DFT results

Calculations on the recoil ejection of F from the surface of F/W(110) at a coverage of 3.5 atoms/nm² (outermost F atom with 2 F-W bonds to the surface, recoil along the outward surface normal, 0.85 nm² cell, 0 K) with r²SCAN yield a mean length of its F-W bonds to the surface (before the kick) of 2.12 Å, a Bader charge of the kicked F (before the kick) of -0.68 e and a mean Bader charge of the W bonded to it (before the kick) of 0.23 e.